Calculated properties

formula & space group & functional & mass per unit volume [g/cm³] & decomposition energy ΔEd (compound minus competing phases) [meV atom⁻¹] \\
\hline
Er2WO6 & P2/c, no. 13 & r2SCAN & 9.38 & -55 \\